Calculated properties

At the WC level, perovskite KMgF3 (space group Pm-3m) (+2.4% biaxial strain in the (001) plane, other dimensions held) shows an elastic strain energy of 6.641 meV/atom and an avg. in-plane stress (+ = tension) of 3.625 GPa.